Computed values

Calculations on Rb2KCrF6 (Fm-3m) with LDA yield a magnetic moment of 0.30 μB per atom.
Calculations on Ru3HgC (Pm-3m, cubic) with r²SCAN (remark: doubtful) yield a magnetic moment of 0.44 μB per atom.
With LDA, we obtain for Ni2In-type Mn2Sn (P63/mmc, hexagonal) a magnetic moment of 1.77 μB per atom. In the lab, Mn2Sn (P63/mmc) shows a saturation moment per atom of 0.9 μB.
With PW91, we obtain for half-Heusler LuNiBi (F-43m) (on the lattice of MgNiBi) a magnetic moment of 0.00 μB per atom.
Calculations on Co3CdN (Pm-3m, cubic) with r²SCAN yield a magnetic moment of 0.75 μB per atom.
Calculations on CoTi (Pm-3m, cubic) with PBEsol yield a magnetic moment of 0.40 μB per atom.
With r²SCAN, we obtain for MnAl2Te4 (Fmm2) a magnetic moment of 0.00 μB per atom.
Calculations on NaVSe2 (R-3m, rhombohedral) (at the lattice parameters of NaInSe2) with HSE06 yield a magnetic moment of 0.50 μB per atom.
Calculations on Mn5O8 (C2/m, monoclinic) with LDA yield a magnetic moment of 0.08 μB per atom.
Calculations on CaFeCO4 (Cccm, orthorhombic) with PBE+U yield a magnetic moment of 0.00 μB per atom.
With vdW-DF-cx, we obtain for SbVS4 (P3m1) a magnetic moment of 0.18 μB per atom.
With revTPSS, we obtain for MnC2O6 (P21/c) (spins alternating (001) planes) a magnetic moment of 0.00 μB per atom.
Calculations on RuV2NbO8 (Cmmm, orthorhombic) with revPBE yield a magnetic moment of 0.08 μB per atom.
Calculations on ReMoS2Se2 (P-6m2, hexagonal) with LDA yield a magnetic moment of 0.00 μB per atom.
Calculations on SnVS4 (P-6m2, hexagonal) with WC yield a magnetic moment of 0.08 μB per atom.
Calculations on Fe3CoP4O16 (Pm) with PBE+U yield a magnetic moment of 0.04 μB per atom.
Calculations on a two-dimensional crystal of WVTe4 (at the lattice parameters of WMoTe4) with PBEsol yield a magnetic moment of 0.08 μB per atom.
Calculations on La2TiFeO6 (R-3, rhombohedral) with PBE yield a magnetic moment of 0.40 μB per atom.
With r²SCAN, we obtain for SrMn3O6 (C2/m, monoclinic) a magnetic moment of 1.10 μB per atom.
Calculations on Ni2RuGe (Fm-3m) with PW91 (remark: doubtful) yield a magnetic moment of 0.08 μB per atom.
Calculations on Co6PtPd (P4/mmm) with PBEsol yield a magnetic moment of 1.38 μB per atom.
With r²SCAN, we obtain for MnTiP2 (P-3m1, trigonal) a magnetic moment of 0.84 μB per atom.
Calculations on manganese selenide (MnSe) (Pmc21, orthorhombic) (-3% axial strain in the [100] direction) with LDA yield a magnetic moment of 0.00 μB per atom.
Calculations on CoCu (P-6m2, hexagonal) ((10-10) in-plane biaxial strain of -0.8%) with vdW-DF yield a magnetic moment of 0.78 μB per atom.